First-principles data

We ran r2SCAN ΔSCF on r2SCAN+rVV10 geometries on an Al atom (in C2H6Al; bonded to 2 C, and to 2 F of the surface) of reacted AlMe3 (split into C2H6Al (on F) and CH3 (on Al)) on amorphous Al2O3 with 7.2 F per nm² (coverage 0.90 per nm²) (remark: its lab check passed, but had no case like this; one small patch, and a learned potential made the glass; the surface is metastable, as it has a lower form; other products may be lower) and found that its core-level Al 2p3/2 binding-energy shift (relative to the substrate's own line) is -0.31 eV, its initial-state part of the Al 2p3/2 shift (relative to the substrate's own line) is -0.69 eV and its final-state (screening) part of the Al 2p3/2 shift (relative to the substrate's own line) is 0.38 eV.